Computed values

## gaseous GeHMeCl2⁻, doublet, anion of: dichloro(methyl)germane
ωB97X-D3(BJ) results
Hirshfeld spin population on the methyl ligand: 0.07
Hirshfeld spin density on each chlorine atom: 0.15